At the r²SCAN level, an In atom (with a share of the trapped electrons; neighbours O at 2.13, 2.23, 2.29, 2.31 and 2.50 Å; nearest metal In at 2.98 Å; 1.99 Å from the defect) at an O vacancy (charge 0; the missing O was bonded to 2 In, 1 Ga and 1 Zn; nearest metals In at 1.6 Å, In at 2.0 Å, Zn at 2.5 Å, Ga at 2.8 Å and Zn at 3.6 Å) in amorphous In-Ga-Zn-O (In:Ga:Zn = 5:1:3) (remark: not checked against measurements; a learned potential made the glass; with the core hole its sign may differ) shows an initial-state In 1s core-level binding energy shift relative to the In average in the defect-free film of 0.55 eV and an initial-state ΔBE(In 1s) vs. the same atom without the defect of 0.17 eV. According to r²SCAN, an In atom (bonded to 5 O; 3.82 Å from the defect) at an O vacancy holding one H (charge +1; as H on metal; the missing O was bonded to 3 In and 1 Zn; nearest metals Zn at 1.9 Å, In at 2.2 Å, In at 2.4 Å, In at 2.6 Å and In at 3.5 Å) in amorphous In-Ga-Zn-O (In:Ga:Zn = 2:1:1) (remark: not checked against measurements; a learned potential made the glass; without the cell's charged background, about 0.2 eV higher per unit of positive charge; with the core hole its sign may differ) has an initial-state In 1s core-level binding energy shift relative to the In average in the defect-free film of 0.06 eV and an initial-state ΔBE(In 1s) vs. the same atom without the defect of 0.00 eV. According to r²SCAN, an In atom (bonded to 5 O and 1 H; to 6 O without the defect; 2.09 Å from the defect) at an O vacancy holding one H (charge -1; as H on metal; the missing O was bonded to 3 In and 1 Ga; nearest metals Ga at 2.0 Å, Ga at 2.2 Å, In at 2.3 Å, In at 2.3 Å and In at 2.9 Å) in amorphous InGaZnO4 (remark: not checked against measurements; a learned potential made the glass; metals trap two of the electrons, and in HSE06 such forms are almost never as stable as charge +1; includes a lasting rearrangement of the glass; without the cell's charged background, about 0.2 eV higher per unit of positive charge; with the core hole its sign may differ) has an initial-state In 1s core-level binding energy shift relative to the In average in the defect-free film of -0.21 eV and an initial-state ΔBE(In 1s) vs. the same atom without the defect of 0.10 eV. According to r²SCAN, an In atom (bonded to 5 O; 3.03 Å from the defect) at an O vacancy holding two H (charge +2; as one H on metal and a hydroxyl; the missing O was bonded to 4 In and 1 Zn; nearest metals Zn at 2.0 Å, In at 2.3 Å, In at 2.6 Å, In at 2.7 Å and In at 2.8 Å) in a-InZnO (In:Zn = 5:1) (remark: not checked against measurements; a learned potential made the glass; without the cell's charged background, about 0.2 eV higher per unit of positive charge; with the core hole its sign may differ) has an initial-state In 1s core-level binding energy shift relative to the In average in the defect-free film of 0.54 eV and an initial-state ΔBE(In 1s) vs. the same atom without the defect of 0.13 eV. According to r²SCAN, an In atom (bonded to 5 O; to 6 O without the defect; 2.22 Å from the defect) at an O vacancy (charge +2; the missing O was bonded to 2 In and 1 Ga; nearest metals In at 2.2 Å, Ga at 2.5 Å, In at 2.5 Å, Zn at 3.4 Å and In at 3.9 Å) in amorphous In-Ga-Zn-O (In:Ga:Zn = 1:1:2) (remark: not checked against measurements; a learned potential made the glass; includes a lasting rearrangement of the glass; without the cell's charged background, about 0.2 eV higher per unit of positive charge; with the core hole its sign may differ) has an initial-state In 1s core-level binding energy shift relative to the In average in the defect-free film of 0.15 eV and an initial-state ΔBE(In 1s) vs. the same atom without the defect of 0.32 eV. According to r²SCAN, an In atom (neighbours O at 2.06, 2.10, 2.12, 2.21 and 2.21 Å; nearest metal Ga at 3.12 Å; 2.29 Å from the defect) at an O vacancy (charge +2; the missing O was bonded to 2 In and 2 Ga; nearest metals Ga at 2.2 Å, In at 2.3 Å, In at 2.5 Å, Ga at 2.8 Å and Zn at 3.3 Å) in amorphous In-Ga-Zn-O (In:Ga:Zn = 4:1:1) (remark: not checked against measurements; a learned potential made the glass; includes a lasting rearrangement of the glass; without the cell's charged background, about 0.2 eV higher per unit of positive charge; with the core hole its sign may differ) has an initial-state In 1s core-level binding energy shift relative to the In average in the defect-free film of 0.14 eV and an initial-state ΔBE(In 1s) vs. the same atom without the defect of 0.47 eV. At the r²SCAN level, an In atom (bonded to 6 O; to 5 O without the defect; 2.53 Å from the defect) at interstitial H (charge -1; as a hydroxyl; nearest metals Ga at 2.3 Å, In at 2.5 Å, In at 2.5 Å, In at 2.8 Å and Ga at 2.9 Å) in amorphous In-Ga-Zn-O (In:Ga:Zn = 3:1:1) (remark: not checked against measurements; a learned potential made the glass; it may ionize in a larger cell; metals trap two of the electrons, and in HSE06 such forms are almost never as stable as charge +1; includes a lasting rearrangement of the glass; without the cell's charged background, about 0.2 eV higher per unit of positive charge; with the core hole its sign may differ) shows an initial-state In 1s core-level binding energy shift relative to the In average in the defect-free film of -0.11 eV and an initial-state ΔBE(In 1s) vs. the same atom without the defect of -0.28 eV. According to r²SCAN, an In atom (neighbours O at 2.12, 2.12, 2.14, 2.14 and 2.16 Å; nearest metal Zn at 3.07 Å; 2.2 Å from the defect) at an O vacancy (charge +2; the missing O was bonded to 2 In and 1 Ga; nearest metals In at 2.2 Å, Ga at 2.3 Å, In at 2.6 Å, In at 3.0 Å and Ga at 3.4 Å) in amorphous In-Ga-Zn oxide (In:Ga:Zn = 3:2:1) (remark: not checked against measurements; a learned potential made the glass; without the cell's charged background, about 0.2 eV higher per unit of positive charge; with the core hole its sign may differ) has an initial-state In 1s core-level binding energy shift relative to the In average in the defect-free film of 0.33 eV and an initial-state ΔBE(In 1s) vs. the same atom without the defect of 0.73 eV. At the r²SCAN level, an In atom (bonded to 6 O; 3.68 Å from the defect) at an O vacancy holding one H (charge -1; as H on metal; the missing O was bonded to 2 In and 1 Ga; nearest metals In at 1.8 Å, In at 2.1 Å, Ga at 2.1 Å, In at 3.7 Å and Ga at 3.7 Å) in a-InGaO (In:Ga = 1:1) (remark: not checked against measurements; a learned potential made the glass; metals trap two of the electrons, and in HSE06 such forms are almost never as stable as charge +1; without the cell's charged background, about 0.2 eV higher per unit of positive charge; with the core hole its sign may differ) shows an initial-state In 1s core-level binding energy shift relative to the In average in the defect-free film of -0.05 eV and an initial-state ΔBE(In 1s) vs. the same atom without the defect of 0.03 eV. At the r²SCAN level, an In atom (bonded to 5 O and 1 H; to 5 O without the defect; 1.92 Å from the defect) at an O vacancy holding one H (charge +1; as H on metal; the missing O was bonded to 3 In and 1 Zn; nearest metals In at 1.9 Å, Zn at 2.0 Å, In at 2.5 Å, In at 3.1 Å and Zn at 3.5 Å) in amorphous In-Ga-Zn-O (In:Ga:Zn = 4:2:3) (remark: not checked against measurements; a learned potential made the glass; without the cell's charged background, about 0.2 eV higher per unit of positive charge; with the core hole its sign may differ) shows an initial-state In 1s core-level binding energy shift relative to the In average in the defect-free film of 0.53 eV and an initial-state ΔBE(In 1s) vs. the same atom without the defect of 0.19 eV. According to r²SCAN, an In atom (bonded to 5 O; 3.64 Å from the defect) at interstitial H (charge -1; as H on metal; nearest metals Ga at 1.8 Å, In at 1.8 Å, Zn at 2.9 Å, In at 3.0 Å and In at 3.3 Å) in amorphous In-Ga-Zn oxide (In:Ga:Zn = 3:1:2) (remark: not checked against measurements; a learned potential made the glass; usually not the lowest form at this charge; without the cell's charged background, about 0.2 eV higher per unit of positive charge; with the core hole its sign may differ) has an initial-state In 1s core-level binding energy shift relative to the In average in the defect-free film of 0.20 eV and an initial-state ΔBE(In 1s) vs. the same atom without the defect of -0.01 eV. According to r²SCAN, an In atom (bonded to 4 O; 2.20 Å from the defect) at an O vacancy (charge +2; the missing O was bonded to 2 In and 2 Zn; nearest metals In at 2.2 Å, Zn at 2.2 Å, Zn at 2.2 Å, In at 2.3 Å and Zn at 3.6 Å) in amorphous In-Ga-Zn oxide (In:Ga:Zn = 5:1:6) (remark: not checked against measurements; a learned potential made the glass; includes a lasting rearrangement of the glass; without the cell's charged background, about 0.2 eV higher per unit of positive charge; with the core hole its sign may differ) has an initial-state In 1s core-level binding energy shift relative to the In average in the defect-free film of 0.19 eV and an initial-state ΔBE(In 1s) vs. the same atom without the defect of 0.11 eV. According to r²SCAN, an In atom (bonded to 5 O and 1 H; to 5 O without the defect; 1.88 Å from the defect) at interstitial H (charge -1; as H on metal; nearest metals Zn at 1.7 Å, In at 1.9 Å, Zn at 2.5 Å, Zn at 3.2 Å and In at 3.3 Å) in a-InZnO (In:Zn = 1:1) (remark: not checked against measurements; a learned potential made the glass; usually not the lowest form at this charge; without the cell's charged background, about 0.2 eV higher per unit of positive charge; with the core hole its sign may differ) has an initial-state In 1s core-level binding energy shift relative to the In average in the defect-free film of -0.27 eV and an initial-state ΔBE(In 1s) vs. the same atom without the defect of -0.13 eV. At the r²SCAN level, an In atom (bonded to 6 O; 3.88 Å from the defect) at an O vacancy holding two H (charge +2; as one H on metal and a hydroxyl; the missing O was bonded to 1 In and 3 Zn; nearest metals Zn at 1.7 Å, Zn at 2.2 Å, Zn at 2.2 Å, In at 2.5 Å and Zn at 3.0 Å) in amorphous In-Ga-Zn oxide (In:Ga:Zn = 2:1:3) (remark: not checked against measurements; a learned potential made the glass; without the cell's charged background, about 0.2 eV higher per unit of positive charge; with the core hole its sign may differ) shows an initial-state In 1s core-level binding energy shift relative to the In average in the defect-free film of 0.18 eV and an initial-state ΔBE(In 1s) vs. the same atom without the defect of -0.25 eV. According to r²SCAN, an In atom (bonded to 6 O; 3.36 Å from the defect) at interstitial H (charge +1; as a hydroxyl; nearest metals Zn at 2.5 Å, Zn at 2.5 Å, Zn at 2.6 Å, Zn at 2.6 Å and Zn at 2.6 Å) in a-InZnO (In:Zn = 1:3) (remark: not checked against measurements; a learned potential made the glass; includes a lasting rearrangement of the glass; without the cell's charged background, about 0.2 eV higher per unit of positive charge; with the core hole its sign may differ) has an initial-state In 1s core-level binding energy shift relative to the In average in the defect-free film of 0.00 eV and an initial-state ΔBE(In 1s) vs. the same atom without the defect of -0.02 eV. According to r²SCAN, an In atom (bonded to 5 O; 2.48 Å from the defect) at interstitial H (charge -1; as a hydroxyl; nearest metals Zn at 2.4 Å, Ga at 2.5 Å, In at 2.5 Å, In at 3.0 Å and Ga at 3.2 Å) in amorphous In-Ga-Zn-O (In:Ga:Zn = 2:2:1) (remark: not checked against measurements; a learned potential made the glass; it may ionize in a larger cell; metals trap two of the electrons, and in HSE06 such forms are almost never as stable as charge +1; without the cell's charged background, about 0.2 eV higher per unit of positive charge; with the core hole its sign may differ) has an initial-state In 1s core-level binding energy shift relative to the In average in the defect-free film of -0.15 eV and an initial-state ΔBE(In 1s) vs. the same atom without the defect of -0.07 eV.